Computed values

Crystal & Space group & Method & Remark & Result \\
\hline
monoclinic Ca2ZrTiN4 (calcium zirconium titanium nitride) & No. 10 & r²SCAN & - & electron effective mass along the b axis 0.30 m0; effective mass of electrons at an angle of 2° to [101] 0.32 m0; electron effective mass along [10−1] 0.50 m0 \\
orthorhombic Sc3MgPt2 intermetallic & No. 26 & r²SCAN & - & R(450 nm) 40 %; R(550 nm) 46 %; R(633 nm) 53 %; R(650 nm) 54 % \\
ScCr2Al4 & I4/mmm & r²SCAN & - & free-carrier plasma frequency 2.68 eV; root-mean-square Fermi velocity 3.25 ×10⁵ m/s; product of resistivity and mean free path 23.9 ×10⁻¹⁶ Ω m²; minimum plasma frequency 1.40 eV; ħω_p (max) 3.13 eV; ρλ product along the best axis 17.9 ×10⁻¹⁶ Ω m² \\
hexagonal Hf3Pt2CuZn3 intermetallic & No. 189 & r²SCAN & - & density of states at the Fermi level 0.60 per eV per atom \\
orthorhombic Sr2Cu2O5 (strontium copper oxide) & No. 55 & r²SCAN & - & strontium 4d density of states at the Fermi energy per eV per strontium atom 0.014; copper 3d density of states at the Fermi energy per eV per copper atom 0.26; oxygen 2p density of states at the Fermi energy per eV per oxygen atom 0.29 \\
trigonal SrYIO6 & No. 163 & HSE & - & calculated bandgap 4.59 eV \\
monoclinic Rb2CeSb2O6 & No. 12 & r²SCAN+rVV10 & - & effective hole mass along a direction tilted 7° from the normal to the a–b plane 1.3 m0; effective mass of holes in the b direction 2.7 m0; mh* (7° from a) 5.6 m0 \\
rokühnite (FeCl2·2H2O) & - & r²SCAN+U+rVV10 & - & bulk elastic modulus 30 GPa \\
tetragonal Mo2RuPd intermetallic & No. 139 & r²SCAN & - & real relative permittivity (n² − k²) at 633 nm -1.9; imaginary relative permittivity (2nk) at 633 nm 45 \\
orthorhombic Sr3LaIn2 intermetallic & No. 26 & r²SCAN & - & cell volume per atom 37.3 Å³/atom \\
Chevrel phase MgMo6S8 & - & r²SCAN & - & absorptive part ε2 of the interband dielectric function averaged from 800 to 2500 nm 4.3 \\
CuS2Cl & P21/c & HSE & - & calculated minimum direct band gap 1.86 eV; calculated Eg (with SOC) 1.85 eV \\
tetragonal CaSc2Ga9 intermetallic & No. 123 & r²SCAN & - & unsigned quadrupole coupling constant (QCC) of Sc 3.64 MHz; highest zero-field quadrupole resonance frequency of the Sc nuclei 0.779 MHz \\
orthorhombic Mg2RhTe (magnesium rhodium telluride) & No. 63 & r²SCAN & metallic, and in good metals electrons carry most of the heat & B/G 1.73; longitudinal speed of sound 4.74 km s⁻¹; S-wave velocity VS 2.71 km s⁻¹; average elastic wave velocity vm 3.01 km s⁻¹; ΘD 323 K; minimum lattice thermal conductivity κ_min 0.73 W/mK \\
Ba2Au3P & Pmm2 & r²SCAN & - & cell volume per atom 27.3 Å³/atom \\
trigonal NiPdNpO6 (nickel palladium neptunium oxide) & No. 163 & r²SCAN+U shifted to the HSE06 gap & - & refractive index extrapolated to infinite wavelength 2.66; optical permittivity ε_opt 7.09; index of refraction at 589 nm 2.91; long-wavelength refractive-index anisotropy 0.311; birefringence at 589 nm 0.384; threshold energy for direct absorption of 1 per micrometer 2.53 eV \\